DFT results

Within r2SCAN on HSE06 geometries, the C–B complex (C_i–B_Si) in 4H-carborundum (space group P63mc) (4H polytype, charge 0, spin 1/2, on the hexagonal site of Si, about Cs symmetry, nucleus: C with 1 C at 1.52 Å and 3 Si at 1.86 to 1.99 Å, 1.52 Å from the atom with the most spin) is found to have an atomic spin population (Voronoi partitioning) of 0.019 electrons.
Within HSE06 hybrid DFT, the Ga–Ga complex (Ga_Si–Ga_Si) in elemental silicon (Si) (charge -1, spin 1/2, about D3d symmetry, nucleus: Si with 4 Si at 2.35 to 2.36 Å, 3.75 Å from the atom with the most spin, mean of 6 alike) is found to have an atomic spin population (Voronoi partitioning) of 0.029 electrons, a net s-electron spin within the atom's projector augmented-wave sphere of 0.002 electrons, a l = 1 component of the spin population in the atom's PAW sphere of 0.011 electrons and an atomic d spin population ρd (PAW sphere) of 0.001 electrons.
The P–F complex (P_Si–F_O) in α-quartz silicon(IV) oxide (space group P3221) (charge +1, spin 1/2, about C1 symmetry, nucleus: Si with 4 O at 1.59 to 1.68 Å, 2.97 Å from the atom with the most spin, mean of 2 alike) was studied in PBEsol on HSE06 geometries (remark: this charge is never the stable one), where its atomic spin population (Voronoi partitioning) equals 0.002 electrons.
Within r2SCAN on HSE06 geometries, the vacancy–In complex (V_O–In_Hf) in monoclinic hafnium(IV) oxide (charge -2, spin 1/2, on the O site with 3 Hf at a mean 2.08 Å, about C1 symmetry, nucleus: Hf with 7 O at 2.04 to 2.26 Å, 3.57 Å from the atom with the most spin) is found to have an atomic spin population (Voronoi partitioning) of 0.011 electrons.
Within PBEsol on HSE06 geometries, a Mn atom occupying a Si lattice site (Mn_Si) in beta-trisilicon tetranitride (charge -2, spin 5/2, about Cs symmetry, nucleus: Mn with 4 N at 1.97 to 1.99 Å, part of the defect and with the most spin) is found to have an atomic spin population (Voronoi partitioning) of 4.236 electrons.
A C atom occupying an O lattice site (C_O) in magnesium monoxide (MgO) (charge 0, spin 1, about D3d symmetry, nucleus: C with 6 Mg at 2.18 Å, part of the defect and with the most spin) was studied in r2SCAN on HSE06 geometries, where its atomic spin population (Voronoi partitioning) equals 1.442 electrons.
Within r2SCAN on HSE06 geometries, the vacancy–vacancy complex (V_O–V_Hf) in hafnium(IV) silicate (HfSiO4) (space group I41/amd) (charge -3, spin 1/2, about Cs symmetry, nucleus: Hf with 7 O at 1.97 to 2.28 Å, 3.11 Å from the atom with the most spin) is found to have an atomic spin population (Voronoi partitioning) of 0.042 electrons.
Within HSE06 hybrid DFT, the H–H complex (H_i–H_i) in hafnium zirconate (HfZrO4) (space group Pc) (polar orthorhombic phase, Hf and Zr in alternate (001) planes, charge -1, spin 1/2, about C1 symmetry, nucleus: Zr with 1 H at 2.10 Å and 7 O at 2.10 to 2.37 Å, with the most spin) (remark: this charge is never the stable one) is found to have an atomic spin population (Voronoi partitioning) of 0.229 electrons, a net s-electron spin within the atom's projector augmented-wave sphere of 0.024 electrons, an atomic d spin population ρd (PAW sphere) of 0.197 electrons and a f-orbital spin population in the atom's PAW sphere of 0.001 electrons.
The H–F complex (H_i–F_O) in sinoite (disilicon dinitride oxide) (charge -1, spin 1/2, about Cs symmetry, nucleus: Si with 1 O at 1.64 Å and 3 N at 1.72 to 1.73 Å, 3.07 Å from the atom with the most spin, mean of 2 alike) was studied in DD-PBE0 on HSE06 geometries (remark: this charge is never the stable one), where its atomic spin population (Voronoi partitioning) equals 0.008 electrons.